Simulation summary

bare Si0.5Ge0.5(100) in the p(2×2) buckled-dimer reconstruction, Al atom (in C4H10AlO; bonded to O and C, and to Ge of the surface) of reacted AlMe2(OiPr) (split into C4H10AlO (on Ge and Si) and CH3 (on Si)), adsorbed at an areal density of 0.82/nm² by r2SCAN ΔSCF on r2SCAN+rVV10 geometries (remark: its lab check passed, but had no case like this; one random arrangement of the alloy; its calibration, in a metal, may not carry over; other products may be lower) => core-level Al 2p3/2 binding energy (from the vacuum level of the adsorbate-free surface, calibrated to one measured line) 79.12 eV
bare wurtzite ZnO(10-10), Al atom (in C2H6Al; bonded to 2 C, and to 2 O of the surface) of the adsorbed product of the step AlMe3 → AlMe2* + Me*, coverage 0.75 per nm² by PBEsol ΔSCF on r2SCAN+rVV10 geometries (remark: its lab check passed, but had no case like this; its calibration, in a metal, may not carry over; the product may have lower forms) => core-level Al 2p3/2 binding energy (from the vacuum level of the adsorbate-free surface, calibrated to one measured line) 78.48 eV
AlN (0001) face with adsorbed fluorine (F/top-layer Al atomic ratio = 0.75), surface Al atom (bonded to F and 3 N; 1.7 Å below the adsorbate-free surface's top heavy atom) beside intact adsorbed BCl3, adsorbed at an areal density of 1.00/nm² by PBEsol ΔSCF on r2SCAN+rVV10 geometries (remark: its lab check passed, but had no case like this; the slab has an unscreened polarization field; the slab's own field lowers the top's lines by roughly 0.55 eV against the substrate's; its calibration, in a metal, may not carry over; a bond of the surface opens) => core-level Al 2p3/2 binding energy (from the vacuum level of the adsorbate-free surface, calibrated to one measured line) 79.54 eV
bare Cu(111), Al atom (bonded to O and 2 C, and to 2 Cu of the surface) of intact adsorbed AlMe2(OiPr), coverage 0.67 per nm² by RPBE ΔSCF on r2SCAN+rVV10 geometries (remark: its lab check passed, but had no case like this; its calibration, in a metal, may not carry over) => core-level Al 2p3/2 binding energy (from the Fermi level, calibrated to one measured line) 72.36 eV
(111) surface of TiN with a full NH overlayer where the next nitrogen layer would lie, Al atom (bonded to 2 C and Cl, and to N of the surface) of intact adsorbed AlMe2Cl, adsorbed at an areal density of 1.08/nm² by r2SCAN ΔSCF on r2SCAN+rVV10 geometries (remark: its lab check passed, but had no case like this; an idealized termination; its calibration, in a metal, may not carry over; a bond of the surface opens) => core-level Al 2p3/2 binding energy (from the Fermi level, calibrated to one measured line) 73.06 eV
bare Al(111) slab, surface Al atom (bonded to 9 Al, and to O of the adsorbate; level with the adsorbate-free surface's top heavy atom; one of 2 alike) beside reacted H2O2 (split into H2O (on Al) and O (on Al)), adsorbed at an areal density of 0.91/nm² by RPBE ΔSCF on r2SCAN+rVV10 geometries (remark: its lab check passed, but had no case like this; other products may be lower) => core-level Al 2p3/2 binding energy (from the Fermi level, calibrated to one measured line) 73.11 eV, core-level Al 2p3/2 binding-energy shift (relative to the substrate's own line) 0.46 eV